crystal & symmetry & system & theory & remark & result \\
\hline
Co2Ge & Pnma, orthorhombic & copper dissolved at low concentration & r2SCAN & it replaces Co & heat of solution at saturation 0.18 eV; change of volume 1.8 Å³ per solute atom \\
Co3Al2B2(110) & Cmmm, orthorhombic & top layer Al, then B & r2SCAN & - & tensile surface stress averaged over directions -0.5 N/m \\
SrV(BO3)2 & P-1 & (100) surface, ending in half a plane of O over B, O, half a plane of O and SrV, from the bulk band edges & r²SCAN+U & - & electron affinity 4.80 eV \\
Zn2TaN3 & Cmc2_1, orthorhombic & Zn vacancy & HSE06 & - & transition level above valence band (-1/-2) 1.14 eV; transition level below conduction band (-1/-2) 2.36 eV \\
L12 TiRh3(111) & - & top layer TiRh3, then TiRh3 & r2SCAN & - & outer atoms move out from slab middle (Ti) -0.18 Å; outer atoms move out from slab middle (Rh) -0.04 Å \\
Sr2TiO3F2 & P4/nmm, tetragonal & Ti vacancy & r²SCAN with HSE06 band edges & - & unpaired electrons (charge -4) 0.00 \\
Hf5S8(20-1) & C2/m, monoclinic & top layer half a plane of Hf, then 4 S & r2SCAN & - & tensile surface stress averaged over directions -0.7 N/m \\
CrF5(100) & Pbcm, orthorhombic & top layer F, then F and Cr, from the bulk band edges & r²SCAN+U+rVV10 & - & electron affinity 8.21 eV \\
CdZnSe2(001) & Pnma, orthorhombic & top layer Se, then Cd, from the bulk band edges & r²SCAN+rVV10 & - & electron affinity 4.60 eV \\
diamond cubic Si & - & substitutional Ni atom, at the defect's most favorable μ limit & r²SCAN with HSE06 band edges & further charges may be stable & formation energy with Fermi level at valence band top (charge 0) 2.65 eV; formation energy with Fermi level at valence band top (charge -1) 3.46 eV; formation energy with Fermi level at valence band top (charge -2) 4.74 eV; formation energy with Fermi level at valence band top (charge -3) 6.47 eV \\
ZnGaAlO4 & Imma & neutral O vacancy, site 8i at 0.23 0.25 0.02, O-rich & r2SCAN & - & defect formation energy 5.52 eV \\
GaNbO4(100) & C2/m, monoclinic & top layer O, then Nb, from the bulk band edges & HSE06 & - & ionization potential 10.98 eV \\
Ca2RhB & R3m, rhombohedral & - & r²SCAN+rVV10 & - & volume 22.4 Å³ per atom \\
hafnon (HfSiO4) & - & N-on-O substitution neighboring a Ti-on-Hf substitution & PBE0 & - & binding energy (positive if they attract) (N_O(+3) + Ti_Hf(0) → N_O–Ti_Hf(+3)) 1.49 eV; binding energy (positive if they attract) (N_O(+2) + Ti_Hf(0) → N_O–Ti_Hf(+2)) 0.93 eV; binding energy (positive if they attract) (N_O(+1) + Ti_Hf(0) → N_O–Ti_Hf(+1)) 0.73 eV; binding energy (positive if they attract) (N_O(0) + Ti_Hf(0) → N_O–Ti_Hf(0)) 0.28 eV; binding energy (positive if they attract) (N_O(-1) + Ti_Hf(0) → N_O–Ti_Hf(-1)) 0.67 eV; binding energy (positive if they attract) (N_O(-1) + Ti_Hf(-1) → N_O–Ti_Hf(-2)) -0.40 eV \\
orthorhombic CaZrO3 & Pnma & Al on Zr's site, in the growth that favours it most & r²SCAN with HSE06 band edges & further charges may be stable & formation energy with Fermi level in mid gap 0.28 eV \\
Hf3TiO8 & P-1, triclinic & neutral Hf vacancy, under Hf-rich conditions, 2i site with fractional coordinates 0.22, 0.29, 0.48 & r2SCAN & - & defect formation energy 15.03 eV \\